Task: estimate the DFT (PBE) result for CoPt4Ni3Si8 (space group Pm).
Answer: formation energy -0.59 eV/atom

Task: estimate the DFT (PBE) result for Ga2MoO6 (space group P4_2/mnm).
Answer: formation energy -1.78 eV/atom

Task: estimate the TPSS result for ordered ScTa0.5Nb0.5O4 (space group P2) (remark: doubtful: it includes the strain energy of another functional's geometry).
Answer: formation energy -3.11 eV/atom

Q: What does r2SCAN meta-GGA give for Cd3SSe2 (space group Immm)?
A: The formation energy is -0.66 eV/atom.